Sc5Y2N7 [C2/m] (on the lattice of Sc5In2N7) was studied in GGA-PBEsol, where its mean nearest-neighbour (NN) spacing equals 2.220 angstrom and its average distance from the Y site to its 6 nearest neighbors equals 2.320 angstrom.

Measurements on Ge1 Mg1 O3 (phase not stated) find a formation enthalpy of -2.5046 eV/atom (298 K). Within r²SCAN, Ge1 Mg1 O3 [R32] is found to have a formation enthalpy of -2.34 eV atom⁻¹.